When B on In's site next to interstitial H in zinc-blende InP [F-43m] (in its lowest form at each charge) is calculated with HSE06 hybrid DFT, the algebraically smallest eigenvalue of Pij, the elastic dipole tensor, in the -1 charge state with EF at the valence-band edge (positive if the crystal expands) is -14.6 eV, the second-largest principal value of the elastic dipole tensor Pij at q = -1 with the Fermi level at the valence band edge (positive sign for expansion) is -14.6 eV and the elastic dipole tensor, max. principal value (q = -1, EF at VBM, > 0 for expansion) is -3.8 eV. We ran HSE06 hybrid DFT on the As_Ge–V_O complex in rutile GeO₂ [P4₂/mnm] (most stable geometry for each charge state) (remark: not checked against measurements) and found that its algebraically smallest eigenvalue of Pij, the elastic dipole tensor, in the +1 charge state with EF at the valence-band edge (positive if the crystal expands) is -1.0 eV, its second-largest principal value of the elastic dipole tensor Pij at q = +1 with the Fermi level at the valence band edge (positive sign for expansion) is 3.2 eV and its elastic dipole tensor, max. principal value (q = +1, EF at VBM, > 0 for expansion) is 14.4 eV.